First-principles data

| Crystal | Method | Remark | Result |
|---|---|---|---|
| the reaction CH3N(CH2)CH2CN(CH3)CH3* → CH3N(CH)CH2CN(CH3)CH3* + H* on Co(0001) | harmonic transition-state theory on rev-vdW-DF2 | this method missed its lab check on barriers | 200 °C forward rate constant, log10(k/s⁻¹) 10.3; 300 °C forward rate constant, log10(k/s⁻¹) 10.8; 400 °C forward rate constant, log10(k/s⁻¹) 11.1; log10 of the reverse rate coefficient in s⁻¹ per surface site at 300 °C, for unit coverages of the reacting species 8.3 |
| decomposition of chemisorbed or physisorbed CH3C(CH)OH to surface-bound CH3C(CH)O and H on Al/Co-terminated CoAl(110) | harmonic transition-state theory on RPBE//rev-vdW-DF2 | - | 200 °C forward rate constant, log10(k/s⁻¹) 9.7; 300 °C forward rate constant, log10(k/s⁻¹) 10.3; 400 °C forward rate constant, log10(k/s⁻¹) 10.7; log10 of the reverse rate coefficient in s⁻¹ per surface site at 300 °C, for unit coverages of the reacting species 2.3 |
| Co/Si-terminated CoSi(100): SiI2OC(CH3)(CHC(CH3)(O))* -> SiIOC(CH3)(CHC(CH3)(O))* + I* | harmonic transition-state theory on rev-vdW-DF2 | this method missed its lab check on barriers; an adsorbate has partly split; only an estimate, as no saddle converged | 200 °C forward rate constant, log10(k/s⁻¹) 10.9; 300 °C forward rate constant, log10(k/s⁻¹) 11.1; 400 °C forward rate constant, log10(k/s⁻¹) 11.3 |
| the reaction Mo((CH3)3CN)2(N(CH3)2)* → Mo((CH3)3CN)2* + N(CH3)2* on Mo(321) | harmonic transition-state theory on r2SCAN+rVV10//rev-vdW-DF2 | the same calculation in rev-vdW-DF2 missed its lab check on barriers | 200 °C forward rate constant, log10(k/s⁻¹) 7.7; 300 °C forward rate constant, log10(k/s⁻¹) 8.7; 400 °C forward rate constant, log10(k/s⁻¹) 9.5; log10 of the reverse rate coefficient in s⁻¹ per surface site at 300 °C, for unit coverages of the reacting species -3.6 |
| carbon-depositing step CCCC* → CCC* + C* on mixed nickel/silicon-terminated NiSi(111) | harmonic transition-state theory on rev-vdW-DF2 | this method missed its lab check on barriers; the saddle has no imaginary mode on a rigid slab; the surface itself rearranges; the barrier may be too low, as DFT didn't follow the whole path; the barrier may be far too high, as the path may not begin at the reactant's lowest pose | 200 °C forward rate constant, log10(k/s⁻¹) -4.0; 300 °C forward rate constant, log10(k/s⁻¹) -1.0; 400 °C forward rate constant, log10(k/s⁻¹) 1.1 |
| elementary step CHNH2* + * → CNH2* + H* on Ru(10-15) | harmonic transition-state theory on r2SCAN+rVV10//rev-vdW-DF2 | the same calculation in rev-vdW-DF2 missed its lab check on barriers | 200 °C forward rate constant, log10(k/s⁻¹) 12.1; 300 °C forward rate constant, log10(k/s⁻¹) 12.3; 400 °C forward rate constant, log10(k/s⁻¹) 12.4; log10 of the reverse rate coefficient in s⁻¹ per surface site at 300 °C, for unit coverages of the reacting species 5.3 |
| splitting of surface-bound NO into nitrogen and oxygen adatoms on the Si-terminated (021) face of TiSi2 in the C49 structure (a axis shortest, b axis longest) | harmonic transition-state theory on r2SCAN+rVV10//rev-vdW-DF2 | the same calculation in rev-vdW-DF2 missed its lab check on barriers; the surface itself rearranges | 200 °C forward rate constant, log10(k/s⁻¹) 12.2; 300 °C forward rate constant, log10(k/s⁻¹) 12.4; 400 °C forward rate constant, log10(k/s⁻¹) 12.5; log10 of the reverse rate coefficient in s⁻¹ per surface site at 300 °C, for unit coverages of the reacting species -18.3 |
| Langmuir–Hinshelwood reaction between Mo(NH2)Cl* and H* giving Mo(NH2)* and HCl* on Mo/N-terminated beta-Mo2N(001) | harmonic transition-state theory on r2SCAN+rVV10//rev-vdW-DF2 | the same calculation in rev-vdW-DF2 missed its lab check on barriers; the program warned about an electronic state; the saddle is only one stage's, and another may be higher; DFT didn't follow the whole path | log10 of the forward rate constant in s⁻¹ at 200 °C, per site at unit coverages -20.3; log10 of the forward rate constant in s⁻¹ at 300 °C, per site at unit coverages -14.3; log10 of the forward rate constant in s⁻¹ at 400 °C, per site at unit coverages -10.1 |